Simulation summary

## K4Y3PuSe8 [R-3m]
r2SCAN+rVV10 shifted to the HSE06 gap results
calculated onset above band gap: 0.28 eV
onset of direct absorption at 10 per μm: 3.87 eV
direct absorption at 589 nm: 0.00 per μm
efficiency of an ideal solar cell 0.5 μm thick by direct absorption: 9.6 %

## Li2SrGeTe4 [I-42m, No. 121]
r2SCAN+rVV10 shifted to the HSE06 gap results
calculated onset above band gap: 1.26 eV
onset of direct absorption at 10 per μm: 2.67 eV
direct absorption at 589 nm: 1.3 per μm
efficiency of an ideal solar cell 0.5 μm thick by direct absorption: 8.3 %

## V3O5F [P-1, No. 2]
r2SCAN+U shifted to the HSE06 gap results
calculated onset above band gap: 0.10 eV
onset of direct absorption at 10 per μm: 1.95 eV
direct absorption at 589 nm: 21 per μm
efficiency of an ideal solar cell 0.5 μm thick by direct absorption: 25.3 %

## Rb2CePd3S6 [Fmmm]
r2SCAN+rVV10 shifted to the HSE06 gap results
calculated onset above band gap: 0.08 eV
onset of direct absorption at 10 per μm: 2.03 eV
direct absorption at 589 nm: 15 per μm
efficiency of an ideal solar cell 0.5 μm thick by direct absorption: 24.9 %